Simulation summary

Calculations on Cl on the O site paired with Cl on the O site in cuprite copper(I) oxide (charge -2, atom: Cu with 1 O at 2.09 Å and 6 Cu at 2.41 to 2.69 Å, bonded to the defect's own Cu) with PBEsol ΔSCF on r2SCAN geometries (remark: such values missed their lab check, which had only other elements) yield a ΔEB(Cu 2p) relative to the perfect crystal of -1.07 eV. With PBEsol ΔSCF on r2SCAN geometries, we obtain for Cu on the Ga site paired with N on the As site in GaAs (gallium(III) arsenide) (charge -2, atom: Cu with 1 N at 2.10 Å and 3 As at 2.46 to 2.47 Å, part of the defect) (remark: such values missed their lab check, which had only other elements; one k-point can split like atoms by about 0.3 eV) a Cu 2p core-level binding energy shift relative to substitutional Cu on the Ga site in charge state -2 of -0.30 eV.